Q: What does DFT (PBE) give for the H3CO-Si(O)-Si-NH2 dimer structure?
A: The strain and steric energy is 0.92 eV per dimer and the IP is 3.75 eV.

Task: estimate the DFT (PBE) result for the +1.5% strained, dimerized Si surface with each dangling bond capped by Cl.
Answer: strain and steric energy 0.11 eV per dimer and IP 5.61 eV

Q: What does DFT (PBE) give for a dimerized surface with H–Si–Si(CH2)(O)–OCH3 units at −0.5 percent applied strain?
A: The strain and steric energy is 1.86 eV per dimer and the IP is 3.42 eV.

Q: What does DFT (PBE) give for the H–Si–CH2–Si(O)–OH dimer under −1% strain?
A: The strain and steric energy is 0.88 eV per dimer and the IP is 4.75 eV.

Task: estimate the DFT (PBE) result for F–Si(NH)–O–Si–H dimers at −1% strain.
Answer: strain and steric energy 0.83 eV per dimer and IP 5.40 eV

Task: estimate the DFT (PBE) result for Cl–Si–CH2–Si–H dimers at −1% strain.
Answer: strain and steric energy 0.37 eV per dimer and IP 4.78 eV

Task: estimate the DFT (PBE) result for the H3CO–Si(O)(O)–Si–CH3 surface dimer under +0.5% strain.
Answer: strain and steric energy 0.78 eV per dimer and IP 3.69 eV

Q: What does DFT (PBE) give for the H3CO–Si–Si–Cl surface dimer?
A: The strain and steric energy is 0.14 eV per dimer.

Task: estimate the DFT (PBE) result for the HO–Si(O)–O–Si–H surface dimer under +0.5% strain.
Answer: strain and steric energy 0.45 eV per dimer and IP 5.36 eV

Q: What does DFT (PBE) give for the NC–Si(O)–NH–Si–CH3 dimer under +1% strain?
A: The strain and steric energy is 0.94 eV per dimer and the IP is 5.85 eV.

Task: estimate the DFT (PBE) result for the H-Si-S-Si(NH)-OCH3 dimer structure at an applied strain of −1%.
Answer: strain and steric energy 1.18 eV per dimer and IP 4.07 eV

Task: estimate the DFT (PBE) result for the silicon dimer with bridging sulfur, capped with hydrogen on the left and OH on the right.
Answer: strain and steric energy 0.08 eV per dimer